| compound | space group | system | functional | remark | result |
|---|---|---|---|---|---|
| MgVO3 | Cmcm | V 2p core level, reference: vanadium, in space group 229 | r2SCAN | - | binding energy relative to the valence band maximum 514.28 eV; core-level binding energy shift 2.18 eV; final-state contribution to the CLS 0.98 eV |
| strontium hafnium technetium oxide Sr₂HfTcO₆ | Fm3̄m | - | r²SCAN + spin-orbit coupling | - | orbital moment of Tc for c-axis magnetisation -0.046 Bohr magnetons; orbital moment of O for c-axis magnetisation 0.003 Bohr magnetons; m_L(Tc) with spins along the a direction -0.045 Bohr magnetons; m_L(O) with spins along the a direction 0.002 Bohr magnetons |
| a-Si₀.₈Al₀.₂O₁.₃₈N₀.₃₅/monolayer MoS₂ heterojunction | - | - | r²SCAN with hybrid band edges | a learned potential made the glass; this method failed its lab check | conduction band offset (insulator minus the semiconductor) 2.221 eV |
| YbRh3C | Pm-3m | - | r2SCAN | - | C 2p orbital occupancy per atom 3.1; E_F-referenced center of mass of the occupied C 2p partial DOS -5.69 eV |
| intermetallic Sc₄FeAu₃ | P4/mmm | - | r2SCAN | - | mean spins by Hirshfeld partitioning (Fe) 2.16 μB |
| intermetallic LaCo₆Sn₄ | P6̄m2 | - | r²SCAN + spin-orbit coupling | - | orbital moment of La for c-axis magnetisation -0.020 Bohr magnetons; m_L(La) with spins along the a direction -0.015 Bohr magnetons |
| aluminum oxide Al₂O₃ | Pbcn | nitrogen on the oxygen site, Wyckoff position 8d at (0.15, 0.39, 0.4), chemical potential limit that minimizes the defect formation energy | r²SCAN with HSE06 band edges | - | formation energy in the +2 charge state with the Fermi level at the valence band maximum 0.53 eV |
| intermetallic Co₂Ni₅Pt₂ | C2/m | - | r2SCAN | - | main component V_zz of the EFG tensor at Pt -3.14 ×10²¹ V/m²; platinum electric field gradient (EFG) asymmetry parameter 0.94 |
| Sc₂TiNiIr₂Al₃ | Amm2 | Mössbauer hyperfine parameters of 193Ir | r2SCAN | - | Ir quadrupole splitting 3.95 mm/s; main component V_zz of the EFG tensor at Ir 23.4 ×10²¹ V/m²; iridium electric field gradient (EFG) asymmetry parameter 0.77 |
| copper indium gallium sulfide Cu₂InGaS₄ | I4̄ | - | GW (G0W0 from r²SCAN) | - | calculated E_g 1.61 eV |
| Rb4Au2BiP | Amm2 | - | r²SCAN+rVV10 | - | main component V_zz of the EFG tensor at Au -51.1 ×10²¹ V/m²; gold electric field gradient (EFG) asymmetry parameter 0.05; magnitude of the Au quadrupole coupling constant 675 MHz; highest Au NQR frequency 338 MHz |
| CsAuCmTe₃ | Cmcm | - | r²SCAN+rVV10 | - | main component V_zz of the EFG tensor at Au -8.78 ×10²¹ V/m²; gold electric field gradient (EFG) asymmetry parameter 0.59 |
| zirconium iron iridium silicide Zr₂FeIr₃Si₄ | P4̄m2 | - | r²SCAN + spin-orbit coupling | - | magnetocrystalline anisotropy energy per unit volume -6.02 MJ/m³; MAE -5.8 meV per magnetic atom |
| cesium platinum mercury hydride Cs₂PtHgH₆ | P3̄m1 | - | r2SCAN | - | magnitude of the Hg quadrupole coupling constant 121 MHz; highest Hg NQR frequency 60.3 MHz |
| Ni₇₀W₂₁P₉ glass | - | - | r2SCAN | a learned potential made the glass | E 145.746 GPa |
| intermetallic Nb₃V₈Pt | R3m | - | r2SCAN | - | main component V_zz of the EFG tensor at Pt 3.24 ×10²¹ V/m²; platinum electric field gradient (EFG) asymmetry parameter 0.00 |
| BaBi2O4 | C2/m | Ba on Bi's site, site 4i at 0.1 0 0.81 | r²SCAN+rVV10 with HSE06 band edges | further charges may be stable | charge-state transition level (0/3+) referenced to the VBM 0.90 eV; charge-state transition level (0/3+) under the CBM 2.81 eV; charge-state transition level (-/0) referenced to the VBM 1.33 eV; charge-state transition level (-/0) under the CBM 2.39 eV |
| intermetallic CoRhPt | I4mm | - | r2SCAN | - | main component V_zz of the EFG tensor at Rh 0.15 ×10²¹ V/m² |
| intermetallic IrAu₂Sn₄ | C2/m | - | r2SCAN | - | main component V_zz of the EFG tensor at Ir 7.37 ×10²¹ V/m²; iridium electric field gradient (EFG) asymmetry parameter 0.50; magnitude of the Ir quadrupole coupling constant 145 MHz; highest Ir NQR frequency 75.7 MHz; main component V_zz of the EFG tensor at Au -20.4 ×10²¹ V/m²; gold electric field gradient (EFG) asymmetry parameter 0.18 |
| CdC₆O₄Cl₂·3H₂O | C2/c | - | HSE06 + spin-orbit coupling | - | relaxation-time-normalized electrical conductivity of the undoped crystal at 900 K 1.3e-05 ×10¹⁸ per Ω m s |
| BP (111)B contacted by fcc Co (111) | - | - | r²SCAN+rVV10 with HSE06 band edges | this method failed a lab check: a barrier's change between two metals on one substrate | Φ_Bn 0.97 eV; Φ_Bp 0.97 eV |
| rubidium indium sulfide Rb₆InS₄ | P6₃mc | - | r²SCAN+rVV10 | - | d_NN(In–S) 2.50 angstrom; d_NN(Rb–S) 3.34 angstrom |
| ZrCuSiAs | P4/nmm | - | r²SCAN + spin-orbit coupling | The undoped crystal's own electrons and holes change the coefficient by 10 μV/K or more up to 10²¹ per cm³ at 300 K, up to 10²¹ at 600 K and up to 10²¹ at 900 K, and the second set's often at heavier doping and lower temperature too. Those values, of which some even have their sign reversed, hang on the overlap, and on giving electrons and holes the same relaxation time. r2SCAN can close a real gap. HSE06 gives these bands no gap | a-axis Seebeck coefficient α_a (undoped, T = 300 K) -7 uV/K; Seebeck coefficient along c at zero doping and T = 600 K -1 uV/K; Seebeck coefficient along c at zero doping and T = 900 K -1 uV/K |
| intermetallic TiVIrAl | F4̄3m | - | r2SCAN | - | Curie temperature T_C 440 K; mean-field estimate of the ordering temperature 603 K; Weiss temperature 603 K; quadratic spin-wave dispersion coefficient 279 meV Å²; exchange stiffness A 5.8 pJ/m |